Computed values

* orthorhombic AlInB$_2$N$_4$ (Pmm2), neutral aluminum-site vacancy, 32-atom supercell: r2SCAN meta-GGA net spin magnetisation per cell 1 μB, largest atomic spin magnetic moment 0.349 μB
* alpha-Mg$_2$C$_3$, nickel substitutional on magnesium, 12.5% Ni-doped: SOGGA11 (remark: doubtful: the moment doesn't fit the electron count, so bands are partly filled on this k-mesh) net spin magnetisation per cell 1.661 μB, largest atomic spin magnetic moment 0.973 μB
* rhombohedral HgK$_2$Rb$_2$P$_2$ (R-3m), indium substitutional on mercury, 1-in-4 replacement: DFT-LDA (remark: doubtful) net spin magnetisation per cell 0.238 μB, largest atomic spin magnetic moment 0.022 μB
* CuGaSiO4 (I212121), neutral interstitial fluorine atom (F_i), 28-atom cell: r2SCAN+rVV10 net spin magnetisation per cell 1 μB, largest atomic spin magnetic moment 0.353 μB
* hexagonal KS (P-62m), nitrogen substitutional on sulfur (site 1 of 2), 1-in-18 replacement: DFT-LDA net spin magnetisation per cell 1 μB, largest atomic spin magnetic moment 0.665 μB
* CaCr2O6 (C2/m), Sc substituting for Ca, 1 in 4: GGA-PBEsol net spin magnetisation per cell 9 μB, largest atomic spin magnetic moment 1.142 μB
* SnHfS$_4$, phosphorus substitutional on sulfur (next to 1 Hf and 2 Sn) in a sheet, 6.25% P-doped: TASK net spin magnetisation per cell 1 μB, largest atomic spin magnetic moment 0.387 μB
* rhombohedral Zn$_5$Cd$_2$S$_5$Te$_2$ (R3m), nitrogen substitutional on sulfur (site 1 of 5), 1-in-15 replacement: r2SCAN meta-GGA (remark: doubtful: the moment doesn't fit the electron count, so bands are partly filled on this k-mesh) net spin magnetisation per cell 0.539 μB, largest atomic spin magnetic moment 0.053 μB
* cubic AlFe$_3$ (Fm-3m), cadmium substitutional on iron (next to 8 Fe), 1-in-24 replacement: r2SCAN meta-GGA (remark: doubtful) net spin magnetisation per cell 57.04 μB
* rhombohedral Ni$_5$Ba$_6$O$_{15}$ (R32), neutral nickel-site vacancy (site 2 of 3), 26-atom supercell: PBEsol+U net spin magnetisation per cell 2 μB, largest atomic spin magnetic moment 0.338 μB
* GaAl2BAs4 (R3m), neutral Al vacancy (site 1 of 2), 32-atom cell: PBEsol+SOC (remark: doubtful) net spin magnetisation per cell 1.04 μB
* trigonal VMnInF$_6$ (P312), neutral native vanadium interstitial, 27-atom supercell: TASK net spin magnetisation per cell 26 μB, largest atomic spin magnetic moment 4.685 μB